[RPBE] trivalent silicon center bonded to one Si and two O atoms near the interface in SiO₂-covered Si₀.₇₅Ge₀.₂₅(110) strained to match Si, 1.4 Å into the amorphous SiO2 from interface 1, total charge 0, reaction: Si-H + HF → Si-F + H2 (remark: one path at one site in one model; the products have a lower arrangement; not checked against measurements): reverse activation energy = 1.82 eV, reaction energy = -0.34 eV
[r2SCAN] VSi₂ (P6₂22, #180), free-standing 0.63 nm thick (0001) film, 3 monolayers (remark: magnetic here, unlike the bulk, perhaps spuriously): relaxed interlayer distance between layers 1 and 2 from the top = 2.128 angstrom, relaxed interlayer distance between layers 2 and 3 from the top = 2.128 angstrom
[HSE06 ΔSCF on r2SCAN+rVV10 geometries] α-cristobalite SiO₂(101) slab with single (Q3) silanols at a coverage of 4.9 nm⁻², O atom (in C6H19GaHfN3O2; bonded to H and Ga; accepting an H bond from O) of the adsorbed product of the step Ga-O-H* + Hf(NMe2)4 → Ga-O-Hf(NMe2)3* + HNMe2 (earlier: GaMe3 binds at O-H and loses Me as CH4, then H2O replaces the grafted group's Me with OH, releasing CH4 (twice)), adsorbed at a surface density of 0.61 × 10¹⁴ per cm² (remark: not checked against measurements; the product may have lower forms): XPS chemical shift of O 1s vs. O bonded to 2 H in H₂O(g) = -1.98 eV
[r2SCAN on r2SCAN+rVV10 geometries] 2H-WS₂:P (P63/mmc, [P] = 7.7×10²⁰ cm⁻³, 2.08% of S sites), neutral impurities arranged periodically in the bulk layered host, at the pure host's r2SCAN+rVV10 lattice constants (remark: the same calculation in HSE06 missed its lab check): SOC correction to m*_opt for the undoped host with rigid bands filled to the same hole density = 0.0 %
[CCSD(T)//PBE0-D3(BJ)] gas-phase reaction AsH2(iPr) → AsH + C3H8 (remark: not checked against measurements): reaction enthalpy at 298 K = 124.3 kJ mol⁻¹
[PBEsol] RuAl (Pm-3m, #221), randomly placed S atoms on Al sites, concentration 24% on the aluminum sublattice, 11.8 per 100 sites overall: density of states at the Fermi level = 0.35 states/(eV atom)
[HSE06 on r2SCAN geometries] a-InGaZnO₄, O atom (bonded to 3 In and 1 Zn; 3.75 Å from the defect) at interstitial H (charge -1; as H on metal; nearest metals In at 1.8 Å, In at 2.0 Å, Ga at 2.7 Å, Zn at 2.7 Å and Zn at 3.0 Å) (remark: such values missed their lab check; a learned potential made the glass; usually not the lowest form at this charge; includes a lasting rearrangement of the glass): ¹⁷O NMR quadrupolar coupling parameter C_Q = -1.92 MHz
[r2SCAN] P at the (10-12)[1-210] symmetric tilt grain boundary in hcp Ru, one solute atom per 0.69 nm² (remark: not checked against measurements): surface binding energy of the solute relative to a substitutional site in bulk Ru, negative for binding, for the site inherited from the cleaved boundary = -1.66 eV
[ωB97X-D3(BJ)] gaseous GaClBr⁻, singlet, anion of: bromochlorogallium: harmonic wave number ν̃ of vibration 1 of 3 in order of increasing energy = 95 cm⁻¹, harmonic wave number ν̃ of vibration 2 of 3 in order of increasing energy = 193 cm⁻¹, harmonic wave number ν̃ of vibration 3 of 3 in order of increasing energy = 272 cm⁻¹
[r2SCAN] H_O in the TiN(001)–m-HfO₂(010)–TiN(001) capacitor stack with 3.7 surplus O per nm², interface 1, 2.0 Å from the electrode's outermost plane, site bonded to 2 Hf and 1 Ti, 9.4×10¹³ /cm² (remark: one site in one model; not checked against measurements): formation energy with the electron reservoir at the electrode Fermi level and H₂ and O₂ molecules as the atomic reservoirs = 4.63 eV
[HISS] Si dangling bond back-bonded to three Si atoms near the HfO₂/Si(001) interface, at a depth of 0.6 Å in Si, measured from interface 1 between its upper (001) face and HfO₂ (remark: one site in one model; a nearby site is lower; a lower state of another sort isn't counted; the same calculation in HSE06 failed its lab check): Et − Ev (+1/0), Si = 0.17 eV
[r2SCAN+rVV10] polar orthorhombic (Pca21) Hf0.5Zr0.5O2 with Zn on 3.12% of the cation sites and compensating vacancies on 1.56% of the O sites, (111) film at 0% biaxial strain, one quasi-random Zr16Hf15ZnO63 cell (remark: not checked against measurements): mean static dielectric constant at fixed strain = 23.1, static relative permittivity εr along the film normal at constant strain = 23.2, ε∞ (mean) = 4.86, clamped static relative permittivity along a (long axis) = 19.9, b-axis static k value at fixed strain = 24.5, ε33^S (static, polar axis c) = 24.9
[HSE06] monoclinic HfO₂, iron interstitial (Feᵢ), charge +2, spin 2, about Ci symmetry, nucleus: O with 1 Fe at 1.94 Å and 3 Hf at 2.16 to 2.21 Å, 1.94 Å from the atom with the most spin, mean of 2 alike: local p-channel spin population (PAW-sphere projection) = 0.069 electrons
[transition-state theory on r2SCAN+rVV10] amorphous Si₃N₄, surface groups: 4.3 NH₂/nm² + 4.3 NH/nm², reaction N-H* + Ru(tmm)(CO)3 → N-Ru(CO)3(tmm·H)* (Ru(tmm)(CO)3 = tricarbonyl(trimethylenemethane)ruthenium) at a full inhibitor layer of butyltrihydroxysilane (bound by Si(nBu)(OH)3 + NH2* → SiC4H11O3* + NH3; 3.4 per nm²), surface cell area 1.16 nm², p = 10 Pa (remark: not checked against measurements; from a constrained structure, not a true saddle; its edge-sharing tetrahedra may be unusually reactive; one patch of a glass that a learned potential made; the slab has a lower form; with estimated vibrations): log10 of the prefactor of the reaction from the adsorbed state in s⁻¹ at 250 °C = 13.2, log10(k/s⁻¹) from the adsorbed state at 250 °C = -28.2
[PBEsol] polar orthorhombic (Pca21) HfO2 with In on 12.5% of the cation sites and compensating vacancies on 3.12% of the O sites, stress-free, one quasi-random Hf28In4O62 cell, single domain, axis 1 the long one and 3 along the polarization as counted from fluorite (remark: not checked against measurements): elastic stiffness coefficient c11 (Voigt notation) = 338 GPa, elastic stiffness coefficient c22 (Voigt notation) = 366 GPa, elastic stiffness coefficient c33 (Voigt notation) = 361 GPa, elastic stiffness coefficient c23 (Voigt notation) = 129 GPa, elastic stiffness coefficient c13 (Voigt notation) = 107 GPa, elastic stiffness coefficient c12 (Voigt notation) = 141 GPa
[ωB97M-V//ωB97X-D3(BJ)] the gas-phase dissociation SiF2I → SiF2 + I (remark: not checked against measurements): dissociation energy at 0 K = 0.92 eV
[harmonic transition-state theory on RPBE//rev-vdW-DF2] scission of OSiO* into SiO* and O* on the (011) face of PtSi terminated by Si (axes b < a < c) (remark: the surface itself rearranges): log10 of the reverse rate constant in s⁻¹ at 300 °C, per site at unit coverages = 11.4
[optB88-vdW//rev-vdW-DF2] the reaction NH2N* → NHN* + H* on Rh(211) (remark: the same calculation in rev-vdW-DF2 missed its lab check): transition-state energy relative to the adsorbed reactant = 0.60 eV
[r2SCAN] amorphous 3:1:2 indium-gallium-zinc oxide, O atom (bonded to 1 In and 2 Ga; 2.67 Å from the defect) at an O vacancy (charge +2; the missing O was bonded to 2 In and 1 Ga; nearest metals In at 2.3 Å, In at 2.4 Å, Ga at 2.6 Å, Zn at 3.4 Å and Ga at 3.5 Å) (remark: such values missed their lab check; a learned potential made the glass): ¹⁷O NMR quadrupolar coupling parameter C_Q = 3.27 MHz, EFG tensor asymmetry = 0.66
[DD-RSH-CAM] corundum (Al₂O₃), aluminum-site beryllium (Be_Al) (remark: this method missed its lab check on levels): luminescence band width at 300 K for capture of an electron by the defect with charge 0 = 0.89 eV
[r2SCAN + transition-state theory] O-site vacancy in amorphous quaternary In–Ga–Zn–O, In:Ga:Zn = 3:2:1, average of all samples (remark: a learned potential made the glass; not checked against measurements): activation energy of diffusion for the defect in the +2 charge state, 100–400 °C = 1.20 eV
[PBE0-D3(BJ)] gas-phase reaction Ga(NEtMe) → Ga + NEtMe: reactant Ga-N distance to the leaving group = 1.881 angstrom, Wiberg-Mayer bond order to the leaving group (total) = 1.05, k_rel (relaxed force constant) of the bond undergoing dissociation = 265 N/m, Q_Bader(L), L = leaving ligand, reactant geometry = -0.57 e, bond snapping energy (electronic, unrelaxed fragments) = 305 kJ mol⁻¹
[DD-RSH-CAM] YAl₃N₄ (Cm, #8), aluminum-site titanium (Ti_Al), chemically ordered alloy, 2a site, 4 N neighbors, mean bond length 1.95 Å (remark: this method missed its lab check on levels): ZPL for capture of a valence-band hole (initial charge state 0) = 3.22 eV, lattice reorganization energy λ (h⁺ capture, initial q = 0) = 0.93 eV, mean phonon energy Eph for capture of a hole by the 0 charge state = 80 meV, lower bound on the Huang–Rhys factor S for hole capture in charge state 0 = 11.6, classical hole capture barrier from the configuration coordinate diagram (initial charge 0) = 1.41 eV, photoluminescence peak energy for radiative recombination of a valence-band hole with the defect in charge state 0 = 2.29 eV
[rev-vdW-DF2] Co(PF₃) on Co(0001) (remark: this method missed its lab check; a bond is so stretched that an adsorbate may be little more than its pieces; a ligand is bound by another atom than usual; some starts fell apart, so it may be short-lived): E_form using solid Co and HF, PH₃ and H₂ gases as references = -1.78 eV